ZrCl4/anatase TiO2(001) adsorption system with a bare substrate, adsorbed without dissociation, 0.78/nm² by r2SCAN+rVV10 (remark: the real surface's reconstruction is left out; the surface is metastable, as it has a lower form; a bond of the surface opens) -> shortest Cl_ads–Ti_surf bond distance 2.34 Å, shortest Zr_ads–O_surf bond distance 1.99 Å, largest change in Zr–Cl bond distance upon adsorption 0.356 Å
WCl5 adsorbed on bare C54-TiSi2(001), coverage 0.64 per nm², intact by rev-vdW-DF2 (remark: the thin slab distorts; the surface is metastable, as it has a lower form; at best metastable, as a reacted form is lower in r2SCAN+rVV10) -> shortest Cl_ads–Ti_surf bond distance 2.35 Å